At the HSE06 level, monoclinic GeBiTe3 [P21/m, monoclinic] shows an electronic DOS in a window of about ±0.2 eV centered on the Fermi energy of 0.429 states/eV per atom.
At the WC level, a germanium dopant on an indium site in tetragonal Mg2NbRh4In [P4/mmm, tetragonal] (sublattice concentration 1/4) shows an electronic DOS in a window of about ±0.4 eV centered on the Fermi energy of 0.411 states/eV per atom.
At the B1WC level, a neutral vacant zirconium site in orthorhombic CsCuZrSe3 [Cmcm, orthorhombic] (periodic cell with 36 atoms) (remark: doubtful) shows a total spin moment ms of the cell of 0.000 μB.
At the rMS-RPBEl level, the (110) surface of cubic VCrFeSi [F-43m, cubic] (d_slab = 4.0 Å) (remark: doubtful) shows an electronic DOS in a window of about ±0.2 eV centered on the Fermi energy of 0.485 states/eV per atom, a spin polarization around the Fermi energy of -22.63 % and a largest on-site spin moment of 2.741 μB.